| crystal | symmetry | method | calculated band gap E_g [eV] |
|---|---|---|---|
| Al4ScP5 | I-4, tetragonal | HISS | 2.78 |